First-principles data

With LDA on r2SCAN+rVV10 geometries, we obtain for a slab model of the orthorhombic Pca21 HfO2 (001) surface (free-standing, 6 cation layers) (polar axis c, 1×2 cell, with 2 × (OH⁻ added on the positive face and H⁺ added on the negative face), doped with 2 N for O and 1 O vacancy per 52 Å² cell, dopants in the outermost cation layer at the polarization's negative face) (remark: not checked against measurements; sensitive to the arrangement of H) a change on doping in the vacuum-level step (polarization's positive face minus polarization's negative face) of -1.15 eV.
With DFT-r2SCAN, we obtain for a regular silicon-silicon bond near the interface of SiO2 with (001) silicon (structural model 2) (1.9 Å into the Si from interface 1, total charge 0, reaction: Si-Si + HCl → Si-Cl + H-Si) (remark: one path at one site in one model; not checked against measurements) an energy of the initial state relative to the neutral site alone and HCl in the gas of 0.57 eV, an energy of the transition state relative to the neutral site alone and HCl in the gas of 1.37 eV and an energy of the final state relative to the neutral site alone and HCl in the gas of 0.01 eV.